First-principles data

CaAg2Ge2 (space group #139); r2SCAN meta-GGA; ρ(300 K) 11.6 micro-ohm cm
NaPd3Sn2 (space group #183); r2SCAN meta-GGA; ρ(300 K) 33.6 micro-ohm cm
Ba2PtH4 (space group #139); r2SCAN meta-GGA; ρ(300 K) 33.5 micro-ohm cm
ThBeSi (space group #187); r2SCAN meta-GGA; ρ(300 K) 12.8 micro-ohm cm
SrAuSi (space group P-6m2); r2SCAN meta-GGA; ρ(300 K) 22.8 micro-ohm cm
Ni2CuBe2Si (space group #164); r2SCAN meta-GGA; ρ(300 K) 8.6 micro-ohm cm
LaOsN2 (space group #123); DFT (PBEsol); ρ(300 K) 10.3 micro-ohm cm
ThAuGe (space group #156); DFT (PBEsol); ρ(300 K) 72.2 micro-ohm cm
Y3MgRu2 (space group #123); DFT (PBEsol); ρ(300 K) 16.3 micro-ohm cm
NaZr2CO2 (space group #164); r2SCAN meta-GGA; ρ(300 K) 30.3 micro-ohm cm
KIr2As2 (space group I4/mmm); r2SCAN meta-GGA; ρ(300 K) 29.9 micro-ohm cm
ScZr3N4 (space group #221); DFT (PBEsol); ρ(300 K) 10.5 micro-ohm cm
Os2Be7Si2B (space group R3m); DFT (PBEsol); ρ(300 K) 58.8 micro-ohm cm
MgB (space group #194); DFT (PBEsol); ρ(300 K) 6.8 micro-ohm cm
OsIr7Al8 (space group Pm-3m); r2SCAN meta-GGA; ρ(300 K) 1.9 micro-ohm cm
Hf2C (space group #166); DFT (PBEsol); ρ(300 K) 23.5 micro-ohm cm
LiNi2Al4 (space group #141); r2SCAN meta-GGA; ρ(300 K) 6.8 micro-ohm cm
PdPtCuBe (space group #129); r2SCAN meta-GGA; ρ(300 K) 5.1 micro-ohm cm
LuCdIn2 (space group #123); DFT (PBEsol); ρ(300 K) 9.9 micro-ohm cm
ScTiB2C (space group #160); r2SCAN meta-GGA; ρ(300 K) 14.2 micro-ohm cm
Re3Ir (space group #194); DFT (PBEsol); ρ(300 K) 17.5 micro-ohm cm
Li3PdSi (space group #160); DFT (PBEsol); ρ(300 K) 13.2 micro-ohm cm
LiPd2Cu (space group P4/mmm); DFT (PBEsol); ρ(300 K) 5.8 micro-ohm cm
TiP-type ZrP; DFT (PBEsol); ρ(300 K) 24.7 micro-ohm cm